the reaction NH3* → NH2* + H* on Ir(211) precovered with 1.8 CH2CHCH2 per nm², 1.09 nm² cell
functional: harmonic transition-state theory on r2SCAN+rVV10//rev-vdW-DF2
remark: the same calculation in rev-vdW-DF2 missed its lab check on clean surfaces' barriers; any barrier to entering the layer is left out
common logarithm of the reaction probability per surface collision from the gas phase at 300 °C, layer blocking not included: -0.1

reaction AlH3(N(CH3)3)* → AlH3* + N(CH3)3* on Al/Ir-terminated IrAl(110) precovered with 9.8 F per nm², 1.02 nm² cell
functional: harmonic transition-state theory on optB88-vdW//rev-vdW-DF2
remark: the same calculation in rev-vdW-DF2 missed its lab check on clean surfaces' barriers; the layer has a lower arrangement that the search missed; the surface itself rearranges; counts from the reactant's rearranged layer; the search may have missed a lower arrangement of the layer; may include a further rebuilding of the surface; no saddle was found on the path; may be too fast, as any rise to the separated fragments isn't counted
common logarithm of the reaction probability per surface collision from the gas phase at 300 °C, layer blocking not included: 0.0

reaction Mo(PhMe)2* → Mo(cyclo[C(CH2)CHCHCHCHCH])(PhMe)* + H* on Mo(110) precovered with 1.1 PhMe per nm², 1.75 nm² cell
functional: harmonic transition-state theory on optB88-vdW//rev-vdW-DF2
remark: the same calculation in rev-vdW-DF2 missed its lab check on clean surfaces' barriers; the barrier may be far too high, as the path may not begin at the reactant's lowest pose; any barrier to entering the layer is left out; may be too fast, as any rise to the separated fragments isn't counted
common logarithm of the reaction probability per surface collision from the gas phase at 300 °C, layer blocking not included: 0.0

reaction Cu(hfac)(cod)* → Cu(CF3C(O)CC(CF3)O)(cod)* + H* on Al-terminated θ-CuAl2(001) precovered with 1.6 CH3CH(CH2)CH3 per nm², 1.83 nm² cell, cod: 1,5-cyclooctadiene, hfac: hexafluoroacetylacetonate
functional: harmonic transition-state theory on r2SCAN+rVV10//rev-vdW-DF2
remark: the same calculation in rev-vdW-DF2 missed its lab check on clean surfaces' barriers; the layer has a lower arrangement that the search missed; the layer rearranges into a lower form than its reference; may be too fast, as any rise to the separated fragments isn't counted
common logarithm of the reaction probability per surface collision from the gas phase at 300 °C, layer blocking not included: 0.0

reaction Ru(cod)(CO)3* → Ru(cod)(CO)2* + CO* on Ru(0001) precovered with 7.5 CO per nm², 1.59 nm² cell, cod: 1,5-cyclooctadiene
functional: harmonic transition-state theory on optB88-vdW//rev-vdW-DF2
remark: the same calculation in rev-vdW-DF2 missed its lab check on clean surfaces' barriers; may be too fast, as any rise to the separated fragments isn't counted
common logarithm of the reaction probability per surface collision from the gas phase at 300 °C, layer blocking not included: 0.0

elementary step Si2H6* → SiH3SiH2* + H* on tetragonal MoSi2(112) (Si termination) with PF3 pre-adsorbed at 4.0 per nm², 1.24 nm² cell
functional: harmonic transition-state theory on r2SCAN+rVV10//rev-vdW-DF2
remark: the same calculation in rev-vdW-DF2 missed its lab check on clean surfaces' barriers; the layer has a lower arrangement that the search missed; the surface itself rearranges; counts from the reactant's rearranged layer; the top may be too high, as its layer is in a higher form than the reactant's; the search may have missed a lower arrangement of the layer
common logarithm of the reaction probability per surface collision from the gas phase at 300 °C, layer blocking not included: -3.1

reaction SiH3N(CH3)2* → N(CH3)2* + SiH3* on Si-terminated C54-TiSi2(111) precovered with 3.7 N(CH3)2 per nm², 1.36 nm² cell
functional: harmonic transition-state theory on rev-vdW-DF2
remark: this method missed its lab check on clean surfaces' barriers; the layer rearranges into a higher form than its reference, and a lower one may exist; the barrier may be far too high, as the top wasn't joined to the reactant; no saddle, as the path falls straight to the products; may be too fast, as any rise to the separated fragments isn't counted
common logarithm of the reaction probability per surface collision from the gas phase at 300 °C, layer blocking not included: -12.9

elementary step IrCl3* → IrCl2* + Cl* on the Ir-precovered (19.1 per nm²) Si-terminated IrSi(011) surface, axes b < a < c, 1.57 nm² cell
functional: harmonic transition-state theory on r2SCAN+rVV10//rev-vdW-DF2
remark: the same calculation in rev-vdW-DF2 missed its lab check on clean surfaces' barriers; the surface itself rearranges; may be too fast, as any rise to the separated fragments isn't counted
log10 of the reaction probability per incident gas molecule at 300 °C: 0.0

dissociation of adsorbed ScCl3 into adsorbed ScCl2 and Cl on CH3-precovered Al/Sc-terminated Al3Sc(111) (8.6 CH3/nm²), 1.16 nm² cell
functional: harmonic transition-state theory on r2SCAN+rVV10//rev-vdW-DF2
remark: the same calculation in rev-vdW-DF2 missed its lab check on clean surfaces' barriers; any barrier to entering the layer is left out; only an estimate, as no saddle converged; may be too fast, as any rise to the separated fragments isn't counted
common logarithm of the reaction probability per surface collision from the gas phase at 300 °C, layer blocking not included: -7.3

N2H4* decomposition to 2 NH2* on the (111) surface of rhodium already carrying 1.9 cyclopentadienyl (Cp) groups per square nanometer, 1.57 nm² cell
functional: harmonic transition-state theory on rev-vdW-DF2
remark: this method missed its lab check on clean surfaces' barriers; any barrier to entering the layer is left out
common logarithm of the reaction probability per surface collision from the gas phase at 300 °C, layer blocking not included: 0.0

dissociation of adsorbed SiH2Cl2 into adsorbed SiH2Cl and Cl on CH2CHCH2-precovered Ni/Si-terminated NiSi(111) (1.7 CH2CHCH2/nm²), 1.16 nm² cell
functional: harmonic transition-state theory on r2SCAN+rVV10//rev-vdW-DF2
remark: the same calculation in rev-vdW-DF2 missed its lab check on clean surfaces' barriers; any barrier to entering the layer is left out; the saddle is mainly another motion than the bond's breaking
common logarithm of the reaction probability per surface collision from the gas phase at 300 °C, layer blocking not included: -0.7

reaction RuCl4* → RuCl3* + Cl* on Al-terminated RuAl(100) precovered with 4.7 C2H5 per nm², 1.07 nm² cell
functional: harmonic transition-state theory on r2SCAN+rVV10//rev-vdW-DF2
remark: the same calculation in rev-vdW-DF2 missed its lab check on clean surfaces' barriers; the barrier may be too high, as the path starts above the reactants' lowest state; the layer rearranges into a higher form than its reference, and a lower one may exist; may be too fast, as any rise to the separated fragments isn't counted; may be bound too weakly, as this method favours another spin
common logarithm of the reaction probability per surface collision from the gas phase at 300 °C, layer blocking not included: 0.0

reaction Nb(CH3)3Cl2* → Nb(CH3)3Cl* + Cl* on Si-terminated NbSi2(10-12) precovered with 3.3 N(CH3)2 per nm², 1.53 nm² cell
functional: harmonic transition-state theory on rev-vdW-DF2
remark: this method missed its lab check on clean surfaces' barriers; the surface itself rearranges; the search may have missed a lower arrangement of the layer; may be too fast, as any rise to the separated fragments isn't counted
common logarithm of the reaction probability per surface collision from the gas phase at 300 °C, layer blocking not included: -3.0

the reaction Si3H8* → SiH3SiH2* + SiH3* on Si-terminated Mo3Si(110) precovered with 17.0 O per nm², 1.35 nm² cell
functional: harmonic transition-state theory on RPBE//rev-vdW-DF2
remark: the layer has a lower arrangement that the search missed; the surface itself rearranges; the program warned about an electronic state; counts from the reactant's rearranged layer; the top may be too high, as its layer is in a higher form than the reactant's; the search may have missed a lower arrangement of the layer; may include a further rebuilding of the surface; no saddle, and the path may rise further
common logarithm of the reaction probability per surface collision from the gas phase at 300 °C, layer blocking not included: -35.0